According to DFT-PBEsol, the point defect V_Ba^{0} in KNa4Ba (P-6m2) (36-atom cell) has a mean outward shift of the defect site's first shell of neighbours of 0.012 Å and a largest shift of a host atom of 0.268 Å.

At the DFT (r2SCAN) level, the point defect V_Te^{0} in rocksalt SnTe (Fm-3m) (32-atom cell) shows a mean outward shift of the defect site's first shell of neighbours of -0.221 Å and a largest shift of a host atom of 0.643 Å.

According to DFT-PBE, the point defect Ge_Si^{0} in ordered MgGe0.5Si0.5N2 (Pc) (32-atom cell) has a mean outward shift of the defect site's first shell of neighbours of 0.102 Å and a largest shift of a host atom of 0.112 Å.

According to DFT-PBE, a neutral Al-on-Sb antisite (site 2 of 2) in Al2Ga2AsPSb2 (Pm) (32-atom cell) has a mean outward shift of the defect site's first shell of neighbours of -0.121 Å and a largest shift of a host atom of 0.200 Å.